Simulation summary

Calculations on Mg-Ta co-doped wurtzite AlN with 16.7% Mg and 8.33% Ta on the cation sites (zero stress, one Al36Mg8Ta4N48 special quasirandom structure (SQS)) with r2SCAN+rVV10 yield a longitudinal sound velocity v33^D of 8.92 km/s.

With DFT (r2SCAN), we obtain for Al0.67Sc0.33N (wurtzite), Lu content 4.17% of cation sites (zero stress, one Al30Sc16Lu2N48 special quasirandom structure (SQS)) a longitudinal sound velocity v33^D of 8.20 km/s.

Calculations on wurtzite Al0.75Sc0.25N with In on 8.33% of the cation sites (stress-free, one quasi-random Al32Sc12In4N48 cell) with DFT (r2SCAN) yield a longitudinal sound velocity v33^D of 8.77 km/s.

With DFT (PBEsol), we obtain for wz-Al0.75Sc0.25N with Zr and compensating vacancies on 6.25% and 2.08% of the cation lattice sites, respectively (film orientation (0001), -1% biaxial strain, Al32Sc12Zr3N48 simulation cell, one quasi-random structure) (remark: not checked against measurements) a longitudinal sound velocity v33^D of 8.53 km/s.

With r2SCAN+rVV10, we obtain for wurtzite GaN with Gd on 8.33% of the cation sites ((0001) film at +3% biaxial strain, one quasi-random Ga44Gd4N48 cell) (remark: not checked against measurements) a longitudinal sound velocity v33^D of 7.14 km/s.

With DFT (PBEsol), we obtain for wurtzite AlN with Y on 8.33% of the cation sites, with the dopants filling whole columns along c (stress-free, Al44Y4N48 cell) a longitudinal sound velocity v33^D of 10.05 km/s.

Calculations on Mg-Sn co-doped wurtzite GaN with 8.33% Mg and 8.33% Sn on the cation sites (zero stress, one Ga40Mg4Sn4N48 special quasirandom structure (SQS)) with DFT-LDA (remark: not checked against measurements) yield a longitudinal sound velocity v33^D of 7.75 km/s.

With r2SCAN+rVV10, we obtain for wurtzite GaN with Ca on 8.33% of the cation sites and Hf on 8.33% of the cation sites ((0001) film at +2% biaxial strain, one quasi-random Ga40Ca4Hf4N48 cell) (remark: not checked against measurements) a longitudinal sound velocity v33^D of 6.85 km/s.

With DFT-LDA, we obtain for wurtzite AlN with Zn on 8.33% of the cation sites and Ti on 8.33% of the cation sites (stress-free, one quasi-random Al40Zn4Ti4N48 cell) a longitudinal sound velocity v33^D of 9.82 km/s.

Calculations on wurtzite-phase AlN in which 2.08% vacancies on the cation sublattice are compensated by 2.08% vacancies on the nitrogen sublattice (no external stress, supercell composition Al47N47) with hybrid DFT (HSE06) yield a longitudinal sound velocity v33^D of 10.73 km/s.

Calculations on Sr-Si co-doped wurtzite AlN with 12.5% Sr and 12.5% Si on the cation sites (zero stress, one Al36Sr6Si6N48 special quasirandom structure (SQS)) with DFT-LDA yield a longitudinal sound velocity v33^D of 9.52 km/s.

With DFT (PBEsol), we obtain for Mg-Ti co-doped wurtzite GaN with 16.7% Mg and 16.7% Ti on the cation sites (zero stress, one Ga32Mg8Ti8N48 special quasirandom structure (SQS)) (remark: not checked against measurements) a longitudinal sound velocity v33^D of 7.45 km/s.